Simulation summary

SrPbZrTiO6 [I-4] | DFT (PBEsol) (remark: doubtful: it includes the strain energy of another functional's geometry) | E<sub>mix</sub> (ref. Sr<sub>2</sub>ZrTiO<sub>6</sub> and Pb<sub>2</sub>ZrTiO<sub>6</sub>, both I4/m) -1.191 meV per atom